{"formula": "ordered Hf3.5Zr0.5N3", "sg": "Pm", "case": "neutral N vacancy (V(N)) (site 5 of 6), 28-atom cell, from the pure elements", "xc": "r²SCAN", "remark": "doubtful", "formation energy E_f [eV]": 3.68}
{"formula": "ZnN6", "sg": "C2", "case": "Mo substituting for Zn, 12.5% Mo", "xc": "DD-r²SCANH", "calculated largest energy gap near the Fermi level [eV]": 3.923, "calculated energy gap between occupied and unoccupied states [eV]": 3.923, "net μ_spin per cell [μ_B]": 2}
{"formula": "Ba2N2F(010) surface", "sg": "C2/c", "case": "4.1 Å film", "xc": "GGA-PBEsol", "vacuum work function [eV]": 1.39}
{"formula": "MnGeCl4", "sg": "C2/m", "case": "2D slab, 1 layer", "xc": "HSE06", "remark": "doubtful: it includes the strain energy of another functional's geometry", "formation energy per atom [eV per atom]": -1.18}
{"formula": "Hf2Pd3Ag", "sg": "P4mm", "xc": "mTASK", "average DOS within approximately ±0.2 eV of the Fermi level [states/eV per atom]": 0.299}
{"formula": "BaRh6Si4", "sg": "P-6m2", "case": "Si-site Ga (Ga(Si)) (9-fold site), 1 in 12", "xc": "r²SCAN", "cell parameter a [Å]": 7.111, "c [Å]": 3.818, "average nearest-neighbor distance at the 9-coordinate dopant site [Å]": 2.534, "lattice volume change on a per-atom basis [%]": 0.668}
{"formula": "Ag2Zn7", "sg": "P-31m", "case": "Ni substituting for Ag, 1 in 6", "xc": "EV93", "average DOS within approximately ±0.4 eV of the Fermi level [states/eV per atom]": 0.281}
{"formula": "La2IrRu2Ni", "sg": "C2/m", "xc": "SevenNet-l3i5 (machine-learned potential)", "bulk modulus B0 [GPa]": 132}